[rev-vdW-DF2] Ir_2 on the (101) face of α-cristobalite SiO2, single silanol number 4.9 OH/nm², most stable structure located, not reacted with the substrate (remark: the same calculation in r2SCAN+rVV10 missed its lab check; may include a change of the surface itself; rests on an intact structure that is metastable against reacting with the surface): binding energy per atom relative to isolated adatoms (positive = bound) = 1.56 eV, E_(N−1) + E1 − EN (adsorbed clusters and isolated adatom) = 3.12 eV
[rev-vdW-DF2] a 2-atom Ta cluster on monolayer 1T-PtSe2, lowest form found, including any reaction with the surface (remark: the same calculation in r2SCAN+rVV10 missed its lab check; an atom lies within the surface; it reacts with the surface, and a lower structure may well be missing): binding energy per atom relative to isolated adatoms (positive = bound) = 0.46 eV, formation energy per metal atom (reference: bulk metal) = 0.36 eV, binding energy per atom relative to free atoms (positive = bound) = 7.90 eV
[rev-vdW-DF2] cluster of 4 Re atoms on a WSe2 monolayer, most stable structure located, not reacted with the substrate (remark: the same calculation in r2SCAN+rVV10 missed its lab check; rests on an intact structure that is metastable against reacting with the surface): binding energy per atom relative to isolated adatoms (positive = bound) = 3.17 eV, E_(N−1) + E1 − EN (adsorbed clusters and isolated adatom) = 4.47 eV, E_2 + E_2 − EN (adsorbed clusters, N the total number of atoms) = 4.48 eV
[PBEsol] Cu_5/θ-TaN(0001) with 1 ML NH occupying the next N sites, most stable structure located, not reacted with the substrate (remark: the same calculation in r2SCAN+rVV10 missed its lab check; an idealized termination): binding energy per atom relative to isolated adatoms (positive = bound) = 0.44 eV, E_(N−1) + E1 − EN (adsorbed clusters and isolated adatom) = 0.68 eV, formation energy per metal atom (reference: bulk metal) = 1.62 eV, binding energy per atom relative to free atoms (positive = bound) = 2.46 eV, E_3 + E_2 − EN (adsorbed clusters, N the total number of atoms) = 1.21 eV